Simulation summary

- AuLaPtSi2 (P4/nmm): r2SCAN meta-GGA lattice constant a 4.346 Å, lattice constant c 10.02 Å, density 10.31 g/cm³, mean distance to the nearest neighbour 2.638 Å, shortest distance between two atoms 2.431 Å
- As3In4N (P-4m2), carbon on the nitrogen site, 1 in 4: r2SCAN meta-GGA lattice constant a 4.103 Å, lattice constant c 11.75 Å, mean distance from the doped site to its 4 nearest neighbours 2.277 Å, change in volume per atom 0.388 %
- Fe2Hf3Ni (P4/mmm), cobalt on the nickel site, 1 in 4: r2SCAN meta-GGA lattice constant a 3.117 Å, lattice constant c 9.494 Å, mean distance from the doped site to its 8 nearest neighbours 2.726 Å, change in volume per atom -0.260 %
- Ga4PAs2Sb (P-42m), Ge substituting for As, 1 in 8: r2SCAN meta-GGA lattice constant a 5.737 Å, lattice constant c 5.719 Å, mean distance from the doped site to its 4 nearest neighbours 2.435 Å, change in volume per atom -0.028 %